According to PBEsol+U+V, tetragonal MnO2 (I4/m) (element: Mn) has a mean Hubbard parameter U from linear-response calculations of 7.70 eV, a metal–ligand Hubbard ⟨V⟩ (LR) of 1.36 eV and a PBEsol+U+V d-orbital weight at the VBM of 6 %.